{"formula": "TiTaCo2", "sg": "P4/mmm", "xc": "DFT (PBE)", "C13 [GPa]": 154.6, "C33 [GPa]": 308.4, "C44 [GPa]": 76.88, "direction-averaged Drude plasma frequency [eV]": 4.507, "bare in-plane plasma frequency ω_p,ab [eV]": 4.979, "Drude plasma frequency for light polarized along c [eV]": 3.371}